Q: What does r2SCAN+rVV10 shifted to the HSE06 gap give for Fe(BC4N4)2·2H2O in I-42d, No. 122?
A: The long-wavelength refractive index is 1.60, the high-frequency dielectric constant ε_∞ is 2.55, the optical constant n at 589 nm is 1.62, the zero-frequency electronic birefringence Δn(0) is 0.047, the refractive-index anisotropy at 589 nm is 0.056 and the Abbe number is 39.

Q: What does r2SCAN+rVV10 give for AgC2O2 in P2_1/c, No. 14?
A: The average Bader volume of Ag is 19.1 Å³, the average Bader volume of C is 6.7 Å³ and the average Bader volume of O is 13.3 Å³.

Q: What does r2SCAN+rVV10 shifted to the HSE06 gap give for InYSe2 in R-3m, No. 166?
A: The calculated absorption edge offset above E_g is 1.01 eV, the absorption threshold for vertical transitions at α = 10 μm⁻¹ is 2.76 eV, the direct optical absorption coefficient α at λ = 589 nm is 0.081 per μm and the ideal solar cell efficiency η (thickness L = 0.5 μm, direct absorption) is 8.5 %.

Task: estimate the r2SCAN+rVV10 result for C14H14F6N2O6S2 in P-1, No. 2.
Answer: shortest H–N distance 1.04 Å, shortest C–H distance 1.08 Å, shortest C–F distance 1.34 Å, shortest C–N distance 1.34 Å, distance between nearest carbon atoms 1.37 Å and shortest O–S distance 1.45 Å

Task: estimate the r²SCAN result for RhPdSn2 in Pmc21.
Answer: Fermi-level density of states g(E_F) in the presence of SOC 0.31 per eV per atom

Q: What does r2SCAN+rVV10 give for InAuAg2Br6 in R3, No. 146?
A: The mean atomic volume is 27.1 A^3/atom.

Q: What does r²SCAN give for RhPd15Cu4 in P4/mmm?
A: The density of states at the Fermi level is 1.06 per eV per atom.

Task: estimate the r2SCAN+U shifted to the HSE06 gap result for CrAuF6 in R-3, No. 148.
Answer: long-wavelength refractive index 2.15, high-frequency dielectric constant ε_∞ 4.60, optical constant n at 589 nm 2.83, zero-frequency electronic birefringence Δn(0) 0.103, refractive-index anisotropy at 589 nm 0.285 and absorption threshold for vertical transitions at α = 1 μm⁻¹ 2.36 eV

Task: estimate the r2SCAN+rVV10 result for ordered InSb0.25As0.75 in P-43m, No. 215.
Answer: density of states at the Fermi level 0.002 per eV per atom

Task: estimate the r²SCAN result for Zr2VMn3 in P63/mmc.
Answer: shear modulus 62.4 GPa, elastic modulus (E) 148 GPa, Poisson ratio (ν) 0.18, crystallographic density D_x 6.65 g cm⁻³, modulus of hydrostatic compression 76.5 GPa and universal elastic anisotropy index 0.42

Task: estimate the r²SCAN result for InZrFe2 in Pmma, No. 51.
Answer: net spin moment 0.00 μB per atom

Task: estimate the r²SCAN result for Ag2MgGd in Fm-3m, No. 225.
Answer: net spin moment 0.00 μB per atom

Task: estimate the r2SCAN+rVV10 result for GdFrSe2 in R-3m, No. 166.
Answer: net spin moment 0.00 μB per atom

Q: What does HSE06 give for Pb2AgCsF8 in P2/m, No. 10?
A: The magnitude of the largest Ag magnetic moment within atomic spheres is 0.54 μB and the magnitude of the largest F magnetic moment within atomic spheres is 0.12 μB.

Task: estimate the r²SCAN result for Ir3U2Si5 in Ibam, No. 72.
Answer: magnitude of the U spin magnetic moment with spin-orbit coupling 2.03 μB

Task: estimate the r²SCAN result for La2MgPt2Al3 in Cm.
Answer: plasma frequency ω_p 3.29 eV, RMS Fermi velocity 3.29 ×10⁵ m/s, ρ_0λ product 17.3 ×10⁻¹⁶ Ω m², min. plasma freq. 2.74 eV, maximum plasma energy ħω_p 3.78 eV and resistivity–mean free path product along the best axis 14.1 ×10⁻¹⁶ Ω m²

Task: estimate the r2SCAN+U result for β-Co2As2O7.
Answer: principal EFG component V_zz at the Co site -8.85 ×10²¹ V/m², η_Q(Co) 0.86, magnitude of the Co quadrupole coupling constant 89.9 MHz, highest-frequency Co NQR line 17.7 MHz, principal EFG component V_zz at the As site 15.9 ×10²¹ V/m² and η_Q(As) 0.02

Q: What does r²SCAN give for CaNi4Sn12 in Im-3?
A: The Im ε_inter at ħω = 3 eV is 15 and the Im ε_inter at ħω = 5 eV is 5.0.

Task: estimate the HSE06 result for Cu4Bi4S9 in Pnma, No. 62.
Answer: calculated energy gap 1.55 eV

Q: What does r²SCAN give for Al3PtMgCa2Ge2 in Amm2, No. 38?
A: The incompressibility is 80 GPa.

Task: estimate the r²SCAN result for Zr2N in P42/mnm.
Answer: plasma frequency ω_p 3.98 eV, RMS Fermi velocity 4.81 ×10⁵ m/s, ρ_0λ product 15.3 ×10⁻¹⁶ Ω m², min. plasma freq. 3.10 eV, maximum plasma energy ħω_p 5.31 eV and resistivity–mean free path product along the best axis 8.71 ×10⁻¹⁶ Ω m²

Q: What does r²SCAN give for InRu6Zr5 in Immm, No. 71?
A: The ε_1 at 633 nm is 10 and the imaginary part of the dielectric constant at a wavelength of 633 nm is 23.

Task: estimate the r²SCAN result for BaCuAlP2 in Cmme.
Answer: enthalpy of formation -0.79 eV/atom

Task: estimate the HSE06 result for ScInAs2O8 in I-4m2, No. 119.
Answer: calculated minimum direct band gap 4.86 eV and calculated E_gap with SO coupling 4.86 eV